Compound & Symmetry & Case & Theory & Lowest zone-centre optic mode frequency (negative when imaginary) [cm-1] \\
\hline
Al$_{2}$Mg$_{2}$S$_{3}$Te$_{2}$ & P$\bar{3}$m1 & -2.4% biaxial strain in the (0001) plane, other dimensions held & rVV10 & 33.02 \\
Ba4SrAu2S7O & Cm & - & PBEsol & 35.61 \\